DFT results

HSE06 on r2SCAN geometries gives AlSb (F-43m) with Be on 6.25% of the Al sites (1.1×10²¹ cm⁻³) (periodic array of neutral dopants, at the undoped r2SCAN+rVV10 lattice, no spin-orbit coupling) (remark: not checked against measurements) a L-valley energy relative to the conduction band minimum in the undoped host of 0.191 eV, a change from undoped to doped in the band-edge-referenced energy of the L conduction valley of -0.003 eV, an energy of the zone-centre electron valley measured from the conduction-band edge, without doping of 0.524 eV and a dopant-induced change in the offset of the zone-center conduction valley from the band edge of -0.008 eV. r2SCAN meta-GGA predicts that F-43m GaAs containing 6.9×10²⁰ cm⁻³ of Cl_As defects (3.12% of As sites) (periodically arranged neutral dopants, cell fixed to the undoped r2SCAN one, site point group mm2, spin-orbit interaction omitted) (remark: not checked against measurements) has a L-valley energy relative to the conduction band minimum in the undoped host of 0.409 eV and a change from undoped to doped in the band-edge-referenced energy of the L conduction valley of -0.105 eV. LAK on r2SCAN geometries predicts that F-43m AlSb containing 2.7×10²⁰ cm⁻³ of Sn_Al defects (1.56% of Al sites) (periodically arranged neutral impurities, cell dimensions from r2SCAN+rVV10 for the undoped crystal, no spin-orbit interaction) (remark: not checked against measurements) has a L-valley energy relative to the conduction band minimum in the undoped host of 0.216 eV, a change from undoped to doped in the band-edge-referenced energy of the L conduction valley of 0.011 eV, an energy of the zone-centre electron valley measured from the conduction-band edge, without doping of 0.706 eV and a dopant-induced change in the offset of the zone-center conduction valley from the band edge of 0.016 eV. TASK on r2SCAN geometries gives SiGe (F-43m) with 6.25% of the Si atoms replaced by Zn (1.5×10²¹ cm⁻³) (ordered alloy phase, periodic dopants in the neutral charge state, undoped r2SCAN lattice vectors, spin-orbit effects omitted) (remark: not checked against measurements) a L-valley energy relative to the conduction band minimum in the undoped host of 0.541 eV and a change from undoped to doped in the band-edge-referenced energy of the L conduction valley of 0.048 eV. r2SCAN meta-GGA predicts that F-43m SiGe containing 7.3×10²⁰ cm⁻³ of Mg_Ge defects (3.12% of Ge sites) (ordered alloy phase, periodic dopants in the neutral charge state, undoped r2SCAN lattice vectors, spin-orbit effects omitted) (remark: not checked against measurements; its carriers are neither clearly free nor bound) has a L-valley energy relative to the conduction band minimum in the undoped host of 0.421 eV and a change from undoped to doped in the band-edge-referenced energy of the L conduction valley of 0.017 eV. r2SCAN meta-GGA gives AlSb (F-43m) with Ge on 3.12% of the Al sites (5.4×10²⁰ cm⁻³) (periodic array of neutral dopants, at the undoped r2SCAN+rVV10 lattice, no spin-orbit coupling) (remark: not checked against measurements) a L-valley energy relative to the conduction band minimum in the undoped host of 0.229 eV, an energy of the zone-centre electron valley measured from the conduction-band edge, without doping of 0.626 eV and a dopant-induced change in the offset of the zone-center conduction valley from the band edge of -0.045 eV. HSE06 on r2SCAN geometries gives ZnTe (F-43m) with Al on 6.25% of the Zn sites (1.1×10²¹ cm⁻³) (periodic array of neutral dopants, at the undoped r2SCAN+rVV10 lattice, no spin-orbit coupling) (remark: not checked against measurements) a L-valley energy relative to the conduction band minimum in the undoped host of 0.398 eV and a change from undoped to doped in the band-edge-referenced energy of the L conduction valley of 0.004 eV.